Computed values

According to DD-RSH-CAM, Mo at the Zn position (Mo$_\text{Zn}$) in cubic MgZn$_3$Se$_4$ (space group P$\bar{4}$3m) (alloy with an ordered atomic arrangement) has a distance from the Mo atom to its nearest neighbour, Se (charge -1) of 2.62 Å and a displacement of the Mo atom from the lattice site (charge -1) of 0.03 Å.